formula & case & functional & result \\
\hline
gaseous CaI2⁻ & doublet, anion of: calcium diiodide & ωB97X-D3(BJ) & distance from the calcium centre to a ligand iodine atom 2.876 Å; angle I-Ca-I 120 degrees \\
gaseous CaI & name: calcium monoiodide & ωB97X-D3(BJ) & distance between the calcium and iodine atoms 2.746 Å \\